Calculated properties

At the r2SCAN+rVV10 level, a free-standing (101) film of 6 cation layers cut from tetragonal (P42/nmc) ZrO2 (indexed on a 3.6 × 3.6 × 5.2 Å cell, bare, doped with 1 Ba for Zr and 1 O vacancy per 45 Å² cell, dopants in the middle layers) (remark: not checked against measurements; includes the doped film's leaving its phase) shows a solution energy (taking up rock-salt BaO and giving off monoclinic ZrO2) of 0.754 eV per Ba and a magnitude of the change on doping in the vacuum-level step of 0.45 eV.
According to r2SCAN on r2SCAN+rVV10 geometries, a free-standing Hf0.5Zr0.5O2 slab (parent phase: monoclinic P21/c, orientation: (-111), cation layers: 6) (Hf and Zr in alternate planes, bare, doped with 1 Ba for Hf and 1 O vacancy per 44 Å² cell, dopants in the middle layers) (remark: not checked against measurements) has a solution energy (taking up rock-salt BaO and giving off monoclinic HfO2) of 1.964 eV per Ba and a magnitude of the change on doping in the vacuum-level step of 0.26 eV.